Simulation summary

Measurements on FePt (chemically ordered) find an ordered moment of 2.8 μB (for Fe, neutron diffraction). PBEsol predicts that iron platinum (FePt) in Pmma has an average DOS within approximately ±0.4 eV of the Fermi level of 0.833 states/eV per atom and a maximum local spin moment of 2.788 μB.

rev-vdW-DF2 gives Zr₂Hf₂S₆TeSe in Cm an enthalpy of formation of -1.56 eV atom⁻¹.